formula, case, method, shortest bond from adsorbate I to surface Al [Å]
SiH2I2 adsorbed on bare Al(111), "coverage 0.91 per nm², intact", vdW-DF2, 2.79